When WC-type MoP (biaxially strained by +1.5% in the (0001) plane) is calculated with OFR2, the density of states N(E) averaged over approximately EF ± 0.2 eV is 0.440 states/eV per atom, the average vF is 5.600 10⁵ m/s, the ΔE vs. the undeformed cell is 7.350 meV atom⁻¹ and the mean biaxial stress (tension positive) is 5.547 GPa.
We ran HSE12s on AlCuNiTi (space group F-43m, #216) (biaxially strained by -0.5% in the (001) plane) and found that its density of states N(E) averaged over approximately EF ± 0.2 eV is 0.344 states/eV per atom, its average vF is 4.502 10⁵ m/s, its ΔE vs. the undeformed cell is 0.295 meV atom⁻¹ and its mean biaxial stress (tension positive) is -0.809 GPa.
We ran r2SCAN on Zr2Ti (space group P6/mmm, #191) and found that its density of states N(E) averaged over approximately EF ± 0.2 eV is 1.013 states/eV per atom and its average vF is 2.903 10⁵ m/s.
We ran r2SCAN on ZnFe2MnN (space group P4/mmm, #123) and found that its density of states N(E) averaged over approximately EF ± 0.2 eV is 0.463 states/eV per atom, its spin polarization around the Fermi energy is -66.65 % and its highest spin moment of any atom is 3.222 μB.